{"formula": "Al2GeTe", "sg": "I-42d", "case": "elements: Ge and Te", "xc": "HSE06", "lowest E_f(Ge_Te + Te_Ge) [eV]": 0.73}